{"compound": "monoclinic HfO2", "space_group": "P21/c", "system": "interstitial Hf, charge 0", "method": "DFT-r2SCAN", "remark": "such values missed their lab check, which had only other elements; the frozen core may make Hf's shifts 10 to 20% too large", "initial-state Hf 4f binding-energy shift from the perfect crystal (one atom 3.4 Å from the defect's centre) [eV]": -0.27}